Computed values

Crystal	Space group	System	Theory	Result
ZrTiPt2Si4	Pm	-1.5% biaxial strain in the (010) plane	PET-MAD-S 1.6 (machine-learned potential)	energy relative to the unstrained cell 3.574 meV/atom; mean in-plane stress, positive in tension -2.545 GPa
rocksalt PbTe	Fm-3m, cubic	+2.4% [001] uniaxial strain	r2SCAN meta-GGA	energy relative to the unstrained cell 6.438 meV/atom; uniaxial stress, positive in tension 2.382 GPa